According to r2SCAN+U, La2MnGeO6 (space group R-3) has a largest site-resolved magnetic moment of 4.17 Bohr magnetons, a μ_0M_s of 0.00 T and an energy gain of the FM state over the most stable alternative spin configuration of -12 meV per magnetic atom. At the DFT-r2SCAN level, KCoP (space group P4/nmm) shows a largest site-resolved magnetic moment of 0.48 Bohr magnetons, a μ_0M_s of 0.00 T, a magnitude of the spin polarization at the Fermi level of 0.0 % and an energy gain of the FM state over the most stable alternative spin configuration of -1 meV per magnetic atom. According to r2SCAN+U, MgCrP2O7 (space group P2) has a largest site-resolved magnetic moment of 3.01 Bohr magnetons, a μ_0M_s of 0.00 T and an energy gain of the FM state over the most stable alternative spin configuration of -8 meV per magnetic atom. According to DFT-r2SCAN, Ba2Fe2Al2H13 (space group P-6) has a largest site-resolved magnetic moment of 0.21 Bohr magnetons, a μ_0M_s of 0.00 T, a magnitude of the spin polarization at the Fermi level of 0.0 % and an energy gain of the FM state over the most stable alternative spin configuration of -4.4 meV per magnetic atom. According to DFT-r2SCAN, KTlTi2S4 (space group R-3m) (remark: the magnetic order is undecided) has a largest site-resolved magnetic moment of 0.65 Bohr magnetons, a μ_0M_s of 0.00 T, a magnitude of the spin polarization at the Fermi level of 0.0 % and an energy gain of the FM state over the most stable alternative spin configuration of -1 meV per magnetic atom. According to r2SCAN+rVV10, CaMnSn (space group P4/nmm) has a largest site-resolved magnetic moment of 4.11 Bohr magnetons, a μ_0M_s of 0.00 T and an energy gain of the FM state over the most stable alternative spin configuration of -226 meV per magnetic atom. According to DFT-r2SCAN, Gd3InO6 (space group C2/m) has a largest site-resolved magnetic moment of 6.84 Bohr magnetons, a μ_0M_s of 0.00 T and an energy gain of the FM state over the most stable alternative spin configuration of -3 meV per magnetic atom. At the r2SCAN+U+rVV10 level, Rb2NaMnF6 (space group I4/mmm) (remark: the magnetic order is undecided) shows a largest site-resolved magnetic moment of 3.30 Bohr magnetons, a μ_0M_s of 0.32 T and an energy gain of the FM state over the most stable alternative spin configuration of 0.0 meV per magnetic atom. At the r2SCAN+rVV10 level, MnNi2P2 (space group I4/mmm) shows a largest site-resolved magnetic moment of 4.19 Bohr magnetons, a μ_0M_s of 0.00 T, a magnitude of the spin polarization at the Fermi level of 0.0 % and an energy gain of the FM state over the most stable alternative spin configuration of -7.5 meV per magnetic atom. According to DFT-r2SCAN, Mn2RuPd9 (space group Cmmm) has a largest site-resolved magnetic moment of 4.21 Bohr magnetons, a μ_0M_s of 0.90 T, a magnitude of the spin polarization at the Fermi level of 52 % and an energy gain of the FM state over the most stable alternative spin configuration of 21 meV per magnetic atom. According to DFT-r2SCAN, BaLa2Hg6 (space group P6/mmm) has a largest site-resolved magnetic moment of 0.10 Bohr magnetons, a μ_0M_s of 0.02 T, a magnitude of the spin polarization at the Fermi level of 20 % and an energy gain of the FM state over the most stable alternative spin configuration of 1.6 meV per magnetic atom. At the DFT-r2SCAN level, VCoNi2 (space group Cmcm) shows a largest site-resolved magnetic moment of 1.36 Bohr magnetons, a μ_0M_s of 0.00 T and a magnitude of the spin polarization at the Fermi level of 0.0 %. At the r2SCAN+rVV10 level, NiTa3S6 (space group P6_322) shows a largest site-resolved magnetic moment of 1.16 Bohr magnetons, a μ_0M_s of 0.00 T, a magnitude of the spin polarization at the Fermi level of 0.0 % and an energy gain of the FM state over the most stable alternative spin configuration of -17 meV per magnetic atom. According to DFT-r2SCAN, Ca2EuTaO6 (space group R-3) has a largest site-resolved magnetic moment of 5.94 Bohr magnetons, a μ_0M_s of 0.51 T and an energy gain of the FM state over the most stable alternative spin configuration of 1 meV per magnetic atom. At the DFT-r2SCAN level, BaCoNi4As3 (space group Cmcm) shows a largest site-resolved magnetic moment of 1.33 Bohr magnetons, a μ_0M_s of 0.00 T, a magnitude of the spin polarization at the Fermi level of 0.0 % and an energy gain of the FM state over the most stable alternative spin configuration of -3 meV per magnetic atom. At the DFT-r2SCAN level, LuTiSi (space group P4/nmm) shows a largest site-resolved magnetic moment of 0.67 Bohr magnetons, a μ_0M_s of 0.11 T, a magnitude of the spin polarization at the Fermi level of 29 % and an energy gain of the FM state over the most stable alternative spin configuration of 13 meV per magnetic atom. According to DFT-r2SCAN, Mn4Co3GaC (space group P4/nmm) has a largest site-resolved magnetic moment of 2.96 Bohr magnetons, a μ_0M_s of 1.88 T, a magnitude of the spin polarization at the Fermi level of 15 % and an energy gain of the FM state over the most stable alternative spin configuration of 35.6 meV per magnetic atom. At the DFT-PBEsol level, AuCrO2 (space group R-3m) shows a largest site-resolved magnetic moment of 2.24 Bohr magnetons, a μ_0M_s of 0.00 T and an energy gain of the FM state over the most stable alternative spin configuration of -52 meV per magnetic atom. At the r2SCAN+rVV10 level, CrVO5 (space group Pnma) shows a largest site-resolved magnetic moment of 0.76 Bohr magnetons, a μ_0M_s of 0.14 T and an energy gain of the FM state over the most stable alternative spin configuration of 0.6 meV per magnetic atom. At the r2SCAN+U level, NiRuCl6 (space group P312) shows a largest site-resolved magnetic moment of 1.65 Bohr magnetons, a μ_0M_s of 0.00 T and an energy gain of the FM state over the most stable alternative spin configuration of -14 meV per magnetic atom. According to r2SCAN+U, MgMnTi2O6 (space group R3) has a largest site-resolved magnetic moment of 4.14 Bohr magnetons, a μ_0M_s of 0.00 T and an energy gain of the FM state over the most stable alternative spin configuration of -2 meV per magnetic atom. At the DFT-PBE level, A15 V3Pd (space group Pm-3n) shows a largest site-resolved magnetic moment of 0.16 Bohr magnetons, a μ_0M_s of 0.00 T, a magnitude of the spin polarization at the Fermi level of 0.0 % and an energy gain of the FM state over the most stable alternative spin configuration of -1 meV per magnetic atom. At the DFT-r2SCAN level, Ti3Pt (space group Pm-3n) shows a largest site-resolved magnetic moment of 0.42 Bohr magnetons, a μ_0M_s of 0.09 T, a magnitude of the spin polarization at the Fermi level of 3 % and an energy gain of the FM state over the most stable alternative spin configuration of -8 meV per magnetic atom. At the DFT-r2SCAN level, Fe6PtGa (space group Fm-3m) shows a largest site-resolved magnetic moment of 2.92 Bohr magnetons, a μ_0M_s of 1.95 T, a magnitude of the spin polarization at the Fermi level of 58 % and an energy gain of the FM state over the most stable alternative spin configuration of 150 meV per magnetic atom.